First-principles data

## Ge monovacancy in the vicinity of the Si0.75Ge0.25(001)/SiO2 interface with Si0.75Ge0.25 epitaxially strained to Si, 6.3 Å from interface 1 on the Si0.75Ge0.25 side, at a site with 1 Ge and 3 Si nearest neighbours
HSE results
remark: one site in one model; a nearby site is lower; a lower state of another sort isn't counted; not converged with the cell's size; this method missed its lab check
spacing of the (q/q−1) and (q+1/q) charge transition levels, U_eff = ε(q/q−1) − ε(q+1/q), at q = -1: 0.38 eV

## interstitial H near the interface of SiO2 on Si(001) under 1.5% biaxial tension, 8.2 Å on the Si side of interface 1, coordinated by 2 Si at charge +1 and by 1 Si at charge -1
HISS results
remark: one site in one model; the same calculation in HSE06 missed its lab check
spacing of the (q/q−1) and (q+1/q) charge transition levels, U_eff = ε(q/q−1) − ε(q+1/q), at q = 0: -0.01 eV

## an O vacancy near the interface of monoclinic HfO2(001) on amorphous SiO2, 1.7 Å into the monoclinic HfO2 from interface 2, at a site bonded to 3 Hf
HISS results
remark: one site in one model; the same calculation in HSE06 missed its lab check
spacing of the (q/q−1) and (q+1/q) charge transition levels, U_eff = ε(q/q−1) − ε(q+1/q), at q = 0: 1.58 eV
spacing of the (q/q−1) and (q+1/q) charge transition levels, U_eff = ε(q/q−1) − ε(q+1/q), at q = -1: -0.07 eV

## N on O's site in amorphous In-Ga oxide (In:Ga = 1:5), at an O site originally bonded to Ga at 1.87 Å, Ga at 1.91 Å, Ga at 1.92 Å
DD-PBE0 results
remark: a learned potential made the glass; not checked against measurements, and a related check on crystals missed; a single hole may be bound too weakly; one site in one model
U_eff: 0.29 eV

## Si vacancy near the interface of SiO2 on the (0001) and (000-1) faces of 4H-SiC, SiC side of interface 2 between C-face 4H-SiC(000-1) and SiO2, depth 3.8 Å, site with bonds to 4 C
TASK results
remark: one site in one model; the same calculation in HSE06 missed its lab check
spacing of the (q/q−1) and (q+1/q) charge transition levels, U_eff = ε(q/q−1) − ε(q+1/q), at q = -2: 0.57 eV
spacing of the (q/q−1) and (q+1/q) charge transition levels, U_eff = ε(q/q−1) − ε(q+1/q), at q = -3: 0.54 eV

## interstitial O in amorphous InGaZnO4 of low density (5.53 g/cm³), at a site where it rests at charge 0 as a peroxide ion, with O bonded to Zn at 2.00 Å, Ga at 2.05 Å, In at 2.38 Å, and O bonded to Zn at 1.97 Å, Zn at 2.11 Å
HSE06 (relaxed in HSE06) results
remark: a learned potential made the glass; not checked against measurements, and a related check on crystals missed; one site in one model; includes a lasting rearrangement of the glass
U_eff: -0.71 eV

## interstitial H near the interface of GeO2 on Ge(001), 2.4 Å into the amorphous GeO2 from interface 1, bonded to 1 O at charge +1, bonded to 1 O at charge -1
HSE results
remark: one site in one model; the H stays a proton, with its electrons on the stack's own atoms; its depth differs with its charge; this method missed its lab check
spacing of the (q/q−1) and (q+1/q) charge transition levels, U_eff = ε(q/q−1) − ε(q+1/q), at q = 0: 0.07 eV

## interstitial O in amorphous In-Ga-Zn oxide (In:Ga:Zn = 2:3:1), at a site where it rests at charge 0 as a peroxide ion, with O bonded to Ga at 1.94 Å, In at 2.12 Å, and O bonded to Ga at 2.00 Å, In at 2.61 Å
HISS results
remark: a learned potential made the glass; not checked against measurements, and a related check on crystals missed; a single hole may be bound too weakly; one site in one model; includes a lasting rearrangement of the glass
U_eff: -0.85 eV

## an interstitial O2 molecule in amorphous In-Ga-Zn oxide (In:Ga:Zn = 1:4:1), at a site beside a void where it rests at charge 0 as a triplet O2 molecule, with O bonded to no metal, and O bonded to no metal
r²SCAN results
remark: a learned potential made the glass; not checked against measurements, and a related check on crystals missed; one site in one model
U_eff: -0.82 eV

## O interstitial in amorphous In-Ga-Zn-O (In:Ga:Zn = 1:3:2), where the defect of charge 0 is a peroxide species, each O coordinated to Ga and Zn, the first at 1.92 and 2.12 Å, the second at 1.89 and 2.00 Å, respectively
DD-PBE0 results
remark: a learned potential made the glass; not checked against measurements, and a related check on crystals missed; a single hole may be bound too weakly; one site in one model
U_eff: -0.77 eV

## oxygen interstitial defect in a-In-Ga-O, In/Ga = 1/1, at a site where it rests at charge 0 as a peroxide ion, with O bonded to In at 2.19 Å, In at 2.24 Å, Ga at 2.33 Å, and O bonded to Ga at 1.87 Å, In at 2.36 Å
r²SCAN results
remark: a learned potential made the glass; not checked against measurements, and a related check on crystals missed; a single hole may be bound too weakly; one site in one model
U_eff: 0.04 eV

## O vacancy near the interface of Hf0.5Zr0.5O2/SiO2 on the (001) surface of Si, 0.1 Å into the amorphous Hf0.5Zr0.5O2 from interface 3, the second interface of SiO2 with Hf0.5Zr0.5O2, at a site bonded to 1 Si + 1 Zr
r²SCAN results
remark: one site in one model; a lower structure may be missing; the same calculation in HSE06 missed its lab check
spacing of the (q/q−1) and (q+1/q) charge transition levels, U_eff = ε(q/q−1) − ε(q+1/q), at q = +1: -1.58 eV